Simulation summary

| compound | space group | system | method | result |
|---|---|---|---|---|
| Sn2Pb2S3Se | Pmmm | - | WC | highest zone-centre vibration of the computed cell 213.3 cm⁻¹ |
| Cd₃HgSb₄As₄ | R3m | - | PET-OMat-S (machine-learned potential) | highest zone-centre vibration of the computed cell 177.3 cm⁻¹; energy of mixing from HgSbAs and CdSbAs in the R3m structure 11.92 meV/atom |
| Cs2KAu3Br6 | C2/m | - | PET-OMat-S+D3(BJ) (machine-learned potential) | highest zone-centre vibration of the computed cell 244.3 cm⁻¹; energy of mixing from KAuBr2 and CsAuBr2 in the R-3m structure 1.314 meV/atom |
| Mg₃NiO₄ | Pm-3m | -3% strain applied along the [110] axis | r²SCAN | highest zone-centre vibration of the computed cell 589.5 cm⁻¹; largest spin moment on one atom 1.564 μB; energy relative to the unstrained cell 8.738 meV/atom; uniaxial stress, positive in tension -10.35 GPa |
| Ni₂PtFe | P4/mmm | - | PET-OMat-S (machine-learned potential) | highest zone-centre vibration of the computed cell 260.7 cm⁻¹; energy of mixing from Ni3Fe and Pt3Fe in the Pm-3m structure -46.17 meV/atom |
| SrCa₃Au₄P₄ | C2/m | - | r²SCAN | highest zone-centre vibration of the computed cell 321.1 cm⁻¹; energy of mixing from SrAuP and CaAuP in the P63/mmc structure 5.013 meV/atom |
| Lu₃CuAg₂O₆ | C2/m | - | r²SCAN | highest zone-centre vibration of the computed cell 641.7 cm⁻¹; energy of mixing from LuCuO2 and LuAgO2 in the R-3m structure 14.99 meV/atom |
| RbInBr₃ | Imm2 | - | r²SCAN | highest zone-centre vibration of the computed cell 230.5 cm⁻¹ |
| half-Heusler LuNiSb | - | - | GGA-PBEsol | highest zone-centre vibration of the computed cell 196.5 cm⁻¹ |
| LiAgAl₂Te₄ | I-42m | - | HSE | highest zone-centre vibration of the computed cell 364.6 cm⁻¹ |
| Ta₅Ag | P2/m | - | PET-OMat-S (machine-learned potential) | highest zone-centre vibration of the computed cell 176.5 cm⁻¹ |
| MgHgZnTe₃ | P2 | - | HSE | highest zone-centre vibration of the computed cell 263.3 cm⁻¹ |
| AlN | P42/mnm | - | HSE | highest zone-centre vibration of the computed cell 839.3 cm⁻¹ |
| Hf₂TaWSi₂ | P-4m2 | - | PET-OMat-S (machine-learned potential) | highest zone-centre vibration of the computed cell 359.3 cm⁻¹ |
| ordered Ba₂Sb₀.₇₅P₀.₂₅ | Amm2 | - | PET-MAD-S 1.6 (machine-learned potential) | highest zone-centre vibration of the computed cell 168.2 cm⁻¹ |
| Sr2MnHgO2Se2 | Cm | - | HSE | highest zone-centre vibration of the computed cell 587.9 cm⁻¹; largest spin moment on one atom 4.034 μB |
| chalcopyrite copper gallium telluride | - | - | GGA-PBEsol | highest zone-centre vibration of the computed cell 204.8 cm⁻¹ |
| KSeBiS | Cm | - | MACE-MPA-0 (machine-learned potential) | highest zone-centre vibration of the computed cell 349.7 cm⁻¹ |
| BiSbF₆ | Amm2 | - | PET-MAD-S 1.6 (machine-learned potential) | highest zone-centre vibration of the computed cell 449.3 cm⁻¹ |
| Na₂AgBr₃ | I4/mmm | - | r²SCAN | highest zone-centre vibration of the computed cell 165.3 cm⁻¹ |
| manganese selenide (MnSe) | I-4m2 | - | LDA+U | highest zone-centre vibration of the computed cell 224.3 cm⁻¹; largest spin moment on one atom 4.436 μB |
| Pt2Pd2Ag | C2/m | - | PET-MAD-S 1.6 (machine-learned potential) | highest zone-centre vibration of the computed cell 208.2 cm⁻¹ |
| Ti₂RuSi₂ | C2/m | - | PET-MAD-S 1.6 (machine-learned potential) | highest zone-centre vibration of the computed cell 477.6 cm⁻¹ |
| HfCl2 | R3m | - | rVV10 | highest zone-centre vibration of the computed cell 296.7 cm⁻¹ |